{"compound": "GaLiSSe", "space_group": "I212121, No. 24", "method": "DFT (PBEsol)", "formation energy [eV/atom]": -1.0}
{"compound": "Ba4PSn", "space_group": "P4/mmm, No. 123", "method": "DFT (PBEsol)", "lowest ω_opt(Γ) (< 0 if imaginary) [cm⁻¹]": 35.84}
{"compound": "AuSiSr", "space_group": "P63/mmc, No. 194", "method": "MACE-MPA-0 (machine-learned potential)", "elastic stiffness constant C44 [GPa]": 29.02, "VRH Poisson's ratio": 0.270, "polycrystalline longitudinal elastic wave velocity v_l [km s⁻¹]": 3.640, "transverse elastic wave velocity in the polycrystal [km s⁻¹]": 2.044, "elastic-constant Debye temperature T_D [K]": 232.3}
{"compound": "hcp Ag", "space_group": "P63/mmc", "system": "+1.5% shear strain between [11-20] and [0001]", "method": "r2SCAN meta-GGA", "near-Fermi-level density of states (DOS, window half-width ≈ 0.2 eV) [states/eV per atom]": 0.267, "Fermi-surface average of v_F [10⁵ m/s]": 14.22, "strain energy per atom [meV atom⁻¹]": 0.162, "shearing stress (τ) [GPa]": 0.305}